DFT results

compound, symmetry, case, theory, result
Nb2TiRe, P2/m, +1.2% biaxial strain in the (001) plane, PET-OMAD-S (machine-learned potential), lowest q = 0 optical phonon frequency ν_opt (minus sign if imaginary) 139.6 1/cm
TaO2, -, sheet, GGA-PBE, mean density of states in a window of roughly ±0.2 eV centred on EF 0.907 states/eV per atom
rhombohedral ordered Mg0.5Zn0.5GeO3, R3, -, SevenNet-0+D3(BJ) (machine-learned potential), formation enthalpy -1.97 eV atom⁻¹
monoclinic In5BP6, Cm, -, GGA-PBEsol, formation enthalpy -0.13 eV atom⁻¹